Calculated properties

Compound; Symmetry; System; Functional; Remark; Franck–Condon relaxation energy in charge state 0 after a vertical transition from charge state -1 [eV]; Huang–Rhys factor in charge state 0, starting from the geometry of charge state -1; Effective phonon energy at charge 0, 0/-1 configuration coordinate [meV]; Franck–Condon relaxation energy in charge state -1 after a vertical transition from charge state 0 [eV]; Huang–Rhys factor in charge state -1, starting from the geometry of charge state 0; Effective phonon energy at charge -1, 0/-1 configuration coordinate [meV]
monoclinic HfO2; P21/c; Co on Hf's site, net spin 5 μB at charge 0 and 4 μB at charge -1; r2SCAN; "the same atoms are lower as another defect; the spin is unsure; such values missed their lab check"; 0.61; 13; 34; 0.66; 14; 35